Within DD-PBE0 on HSE06 geometries, a defect pair of a F atom occupying an O lattice site and a F interstitial in monoclinic hafnia (space group P2₁/c) (charge -1, spin 1/2, on the O site with 3 Hf at a mean 2.08 Å, about C1 symmetry, nucleus: Hf with 7 O at 2.07 to 2.30 Å, 3.27 Å from the atom with the most spin) is found to have an integrated spin magnetization in the atom's Voronoi volume of 0.179 electrons.
Within r2SCAN+rVV10, the reaction Ru(tmm)(CO)3 → Ru(tmm)(CO)2* + CO (Ru(tmm)(CO)3 = tricarbonyl(trimethylenemethane)ruthenium) at a full inhibitor layer of acetic acid (bound by AcOH + NH2* → C2H3O2* + NH3; 4.3 per nm²), less one molecule per cell, on amorphous Si₃N₄ surface with 4.3 NH₂ nm⁻² and 4.3 NH nm⁻² (surface cell area 1.16 nm²) (remark: one patch of a glass that a learned potential made; the slab has a lower form) is found to have a Ru–N distance between the reacting atoms in the transition state of 2.90 Å and a Ru–C distance between the reacting atoms in the transition state of 2.68 Å.
monoclinic P21/c HfO₂ with 12.5% of the cation sites substituted by Mo and 6.25% left vacant for charge compensation (fully relaxed, single Hf₂₆Mo₄O₆₄ SQS) was studied in LDA (remark: not checked against measurements), where its average ion-clamped dielectric constant ε_∞ equals 5.38.
gaseous (SiCl3)2O (name: hexachlorodisiloxane) was studied in ωB97X-D3(BJ), where its ZPVE equals 0.471 eV.
SiHCl₃ on Si(100)(2×1) with a single NH₂ and a single H on each dimer, the NH₂ groups aligned on one side of the row (not dissociated, surface concentration 0.85E14 cm-2) was studied in r2SCAN+rVV10 (remark: distant slab atoms move, so it may depend on the cell's size), where its d_min(Si_ads-N_surf) equals 2.06 Å, its shortest N-H···Cl hydrogen bond length, from surface H to acceptor Cl equals 2.49 Å, its largest Δd(Si-Cl) on adsorption equals 0.132 Å and its largest Δd(Si-H) on adsorption equals 0.016 Å.
ZrCl₄* on bixbyite In₂O₃(111) fluorinated with 3.4 bridging F per nm² (not dissociated, surface concentration 0.56E14 cm-2) was studied in r2SCAN+rVV10 (remark: a bond of the surface opens), where its d_min(Cl_ads-In_surf) equals 2.61 Å, its d_min(Zr_ads-O_surf) equals 2.19 Å, its d_min(Zr_ads-F_surf) equals 2.00 Å and its largest Δd(Zr-Cl) on adsorption equals 0.288 Å.
Y–Ti co-doped polar o-phase ZrO₂ (Pca2_1) with Y on 12.5% and Ti on 6.25% of cation sites, compensated by vacancies on 3.12% of O sites (fully relaxed, single Zr₂₆Y₄Ti₂O₆₂ SQS) was studied in r2SCAN+rVV10 (remark: the polar phase is strongly distorted), where its mean Bader charge on Y atoms equals 2.26 e, its mean Bader charge on Zr atoms equals 2.68 e, its mean Bader charge on Ti atoms equals 2.33 e and its mean Bader charge on O atoms equals -1.35 e.
Within rev-vdW-DF2, scission of surface-bound CHC into surface-bound CH and a carbon adatom on Ir(111) (remark: not checked against measurements) is found to have a reaction energy for separately adsorbed reactants and products of -0.72 eV.
An Au interstitial in diamond-cubic germanium was studied in HSE06, where its closest gold–germanium distance, charge state +1 equals 2.52 Å.
Within LDA, polar orthorhombic (Pca21) HfO2 with La on 6.25% of the cation sites and compensating vacancies on 1.56% of the O sites (stress-free, one quasi-random Hf30La2O63 cell, lowest unconstrained path found for polarization reversal in 32 formula units) (remark: not checked against measurements) is found to have a ferroelectric switching energy barrier of 42.6 meV per formula unit.
SiCl₃OCH(CH₃)₂ adsorbed on C54-TiSi₂(111) with Si termination was studied in detailed balance with unit sticking on rev-vdW-DF2 (remark: this method missed its lab check on binding energies), where its base-10 logarithm of the desorption rate constant in s⁻¹ at 200 °C equals 11.8, its base-10 logarithm of the desorption rate constant in s⁻¹ at 300 °C equals 12.7 and its base-10 logarithm of the desorption rate constant in s⁻¹ at 400 °C equals 13.3.
adsorbed BCl₃ on clean AlN(10-10) (not dissociated, surface concentration 1.08E14 cm-2) was studied in r2SCAN+rVV10 (remark: not checked against measurements; at best metastable, as a reacted form is lower in r2SCAN+rVV10), where its E_ad (negative values indicate attraction to the surface) equals -0.75 eV.
Within PBEsol ΔSCF on r2SCAN+rVV10 geometries, a C atom (in C4F4; bonded to 2 F and C) of reacted hexafluorobutadiene (split into 2 × F (on Al) and C4F4 (on Al and Ni)) on pristine NiAl (110) facet (adsorption density 1.08 nm⁻²) (remark: not checked against measurements; other products may be lower) is found to have a C 1s CLS (reference: C bonded to 2 F and C in C₄F₆ gas, adsorbate-free surface WF added) of -3.19 eV.
the surface reaction MoO₂Cl₂(ads) + AlH₃(ads) → AlH₃Cl(ads) + MoO₂Cl(ads) on Mo(110) was studied in harmonic transition-state theory on rev-vdW-DF2 (remark: this method missed its lab check on barriers; only an estimate, as no saddle converged), where its log10 k_fwd (s⁻¹ per site, unit coverages) at 200 °C equals -3.7, its log10 k_fwd (s⁻¹ per site, unit coverages) at 300 °C equals -0.9 and its log10 k_fwd (s⁻¹ per site, unit coverages) at 400 °C equals 1.0.
The reaction OH* + iPrOH → OiPr* + H2O (iPrOH = isopropanol) on amorphous Al₂O₃ film surface with an areal OH density of 7.2/nm² (at a gas pressure of 10 Pa, in a 1.11 nm² simulation cell) was studied in transition-state theory on HSE06-D3(BJ)//r2SCAN+rVV10 (remark: r2SCAN+rVV10 missed its lab check on sticking probabilities; one patch of a glass that a learned potential made; the slab has a lower form), where its log10 of the net turnover frequency in s⁻¹ at 150 °C, neglecting competing reactions equals 1.1, its log10 of the net turnover frequency in s⁻¹ at 250 °C, neglecting competing reactions equals 0.9, its log10 of the net turnover frequency in s⁻¹ at 350 °C, neglecting competing reactions equals 0.7 and its log10 of the net turnover frequency in s⁻¹ at 450 °C, neglecting competing reactions equals 0.5.
Within B2GP-PLYP-D3(BJ)//ωB97X-D3(BJ), the gas-phase dissociative electron attachment e⁻ + ZnEtCl → ZnCl + C2H5⁻ (remark: not checked against measurements) is found to have a thermochemical onset at 0 K of 3.23 eV.
gaseous SiMe2(iPr) (name: isopropyldimethylsilicon) was studied in ωB97M-V//ωB97X-D3(BJ) (remark: not checked against measurements), where its IP_vert equals 6.96 eV, its IE_ad equals 5.94 eV, its vertical electron affinity (VEA) equals 0.35 eV and its VDE of the anion equals 1.54 eV.
Within r2SCAN + T-matrix and Boltzmann transport, a Fe atom occupying a B lattice site in cubic boron arsenide (charge state +1, free-carrier scattering neglected, defect concentration 1 × 10²⁰ cm⁻³) (remark: this method missed its lab check on dopants that give free carriers) is found to have a mean rate of pure mass-difference scattering of phonons by defects at 1.5 THz of 0.089 ns⁻¹, a mean rate of pure mass-difference scattering of phonons by defects at 2 THz of 0.32 ns⁻¹, a mean rate of pure mass-difference scattering of phonons by defects at 3 THz of 2.4 ns⁻¹, a mean rate of pure mass-difference scattering of phonons by defects at 4 THz of 17 ns⁻¹, a mean rate of pure mass-difference scattering of phonons by defects at 6 THz of 16 ns⁻¹ and a mean rate of pure mass-difference scattering of phonons by defects at 8 THz of 7.3 ns⁻¹.
formation of cyclo[C(CHCH₃)CCHCHCH]* and H* from cyclo[C(CH₂CH₃)CCHCHCH]* on the Ru(10-15) facet was studied in rev-vdW-DF2 (remark: this method missed its lab check), where its activation barrier relative to the adsorbed reactant equals 0.44 eV.
Within HSE06, AgMo₆Se₈ Chevrel phase (relaxed using the r2SCAN functional) is found to have a mean Fermi velocity v_F of 2.00 ×10⁵ m/s.
An O atom (bonded to 4 In; 2.96 Å from the defect) at an O vacancy (charge 0; the missing O was bonded to 3 In and 1 Zn; nearest metals In at 1.7 Å, In at 1.9 Å, Zn at 2.2 Å, In at 2.7 Å and In at 3.5 Å) in amorphous In-Ga-Zn oxide (In:Ga:Zn = 5:1:3) was studied in r2SCAN (remark: such values missed their lab check; a learned potential made the glass), where its C_Q(¹⁷O) equals 2.58 MHz and its EFG asymmetry parameter η equals 0.75.
Within r2SCAN+rVV10, the reaction SiCl3CH3(g) → SiCl2CH3* + Cl* (dissociative adsorption) at two neighbouring top atoms (bare Si and bare Si) on 4H-SiC (0001) surface with the remaining sites H-covered (0.98 nm² supercell) (remark: this method missed its lab check on barriers; a spin crossing wasn't calculated) is found to have a reverse activation energy of 2.47 eV.
Zn/Zr co-substituted wurtzite AlN with cation-site fractions of 16.7% Zn and 16.7% Zr ((0001) layer biaxially strained by -1%, one quasi-random Al₃₂Zn₈Zr₈N₄₈ structure, one polar domain) was studied in PBEsol (remark: not checked against measurements), where its piezoelectric stress coefficient e33 equals 1.93 C/m², its piezoelectric stress coefficient e31 equals -0.75 C/m², its piezoelectric stress coefficient e15 equals -0.42 C/m² and its e31,f equals -1.66 C/m².
An O atom (bonded to 1 In and 2 Zn; 3.84 Å from the defect) at interstitial H (charge -1; as a hydroxyl; nearest metals Zn at 2.2 Å, In at 2.5 Å, In at 2.7 Å, Ga at 3.3 Å and Ga at 3.3 Å) in amorphous In-Ga-Zn oxide (In:Ga:Zn = 3:1:2) was studied in r2SCAN (remark: such values missed their lab check; a learned potential made the glass; the structure isn't a minimum in HSE06; it may ionize in a larger cell; metals trap two of the electrons, and in HSE06 such forms are almost never as stable as charge +1; includes a lasting rearrangement of the glass), where its C_Q(¹⁷O) equals 2.40 MHz and its EFG asymmetry parameter η equals 0.66.
Adsorbed atomic N on the (111) surface of Cu (space group Fm-3m) (unreconstructed, with the A step (close-packed, with a square microfacet), on the vicinal (557) surface with terraces 12.4 Å wide, one N per 7.6 Å of step, with N at the step, in an fcc hollow, bonded to 1 Cu of the step's edge and 2 Cu of the terrace) was studied in PBEsol (remark: not checked against measurements; on a coarse k-mesh; may be a saddle), where its E − E(most stable step site) equals 0.52 eV.
InAs (F-43m) with S on 3.12% of the As sites (5.6×10²⁰ cm⁻³) (periodic array of neutral dopants, at the undoped r2SCAN+rVV10 lattice, no spin-orbit coupling) was studied in HSE06 on r2SCAN geometries (remark: this method missed its lab check; the sampled k-points may miss some valleys), where its Fermi level relative to the valence band maximum equals 1.726 eV, its increase in the optical gap ΔE_g,opt equals 1.454 eV, its optical effective mass of the conduction electrons equals 0.235 m_e and its unscreened plasma frequency equals 1.81 eV.
Within B2GP-PLYP-D3(BJ)//ωB97X-D3(BJ), the electron-impact fragmentation of CCl₂BrI gas into the cation CCl₂Br⁺ and the atomic anion I⁻ (remark: not checked against measurements) is found to have a thermochemical onset at 0 K of 6.63 eV.
Within ωB97M-V/SMD//B3LYP-D4, Ga–As bond cleavage in Ga(OH)₂(H₂O)-AsH₂ (a cluster model of GaAs) by H₃PO₄ in aqueous solution (plus 6 explicit H2O, etchant conc. 1 M, route beginning with attachment of the incoming group to the metal) (remark: this method missed its lab check; the vibrations don't confirm a saddle; includes the metal's uptake of water; the metal may hold too few waters) is found to have a TS3 electronic energy (Ga-As bond breaks, vs. free reactants) of -82.0 kJ/mol.
Within HSE06, Ge on Ga's site in free-standing monolayer GaSe (remark: such values missed their lab check) is found to have a (+1/0) thermodynamic transition level above the valence band edge of 1.84 eV, a (+1/0) thermodynamic transition level below the conduction band edge of 1.00 eV, a charge-state transition energy E(+1/0) on the absolute vacuum scale of -4.47 eV, a (0/-1) thermodynamic transition level above the valence band edge of 2.22 eV, a (0/-1) thermodynamic transition level below the conduction band edge of 0.63 eV and a charge-state transition energy E(0/-1) on the absolute vacuum scale of -4.09 eV.
Si–O bond cleavage by aqueous H₂PO₄⁻ in the low-k organosilicate cluster model Si(CH₃)(OH)₂-OSiH₃ (associative pathway, 3 additional explicit waters, etchant concentration 1 mol/L) was studied in ωB97M-V/SMD//B3LYP-D4 (remark: this method missed its lab check; the change with temperature is unreliable), where its activation free energy at 80 °C (largest rise from the reactants or any earlier minimum) equals 83.4 kJ/mol, its log10 of the pseudo-first-order Eyring rate constant per bond in s⁻¹ at 80 °C and 1 mol/L etchant equals 0.5, its activation free energy at 160 °C (largest rise from the reactants or any earlier minimum) equals 98.6 kJ/mol and its log10 of the pseudo-first-order Eyring rate constant per bond in s⁻¹ at 160 °C and 1 mol/L etchant equals 1.1.
Within TASK on r2SCAN geometries, cubic SiC (3C, F-43m) doped with 4.5×10²⁰ cm⁻³ Al (0.926% of the Si sites) (periodic dopants in charge state q = 0, undoped lattice parameters from r2SCAN, w/o SOC) (remark: the same calculation in HSE06 missed its lab check) is found to have a plasma effective mass of holes (undoped host, rigid bands, same carrier density) of 0.649 m_e and a bare plasma energy for the same number of holes in the rigid bands of the undoped host of 0.976 eV.
An O atom (bonded to 3 In and 1 Zn; 3.58 Å from the defect) at interstitial H (charge +1; as a hydroxyl; nearest metals Zn at 2.3 Å, Zn at 2.3 Å, Zn at 2.7 Å, Zn at 2.7 Å and Ga at 2.8 Å) in amorphous In-Ga-Zn oxide (In:Ga:Zn = 2:1:3) was studied in HSE06 on r2SCAN geometries (remark: such values missed their lab check; a learned potential made the glass), where its C_Q(¹⁷O) equals 1.62 MHz.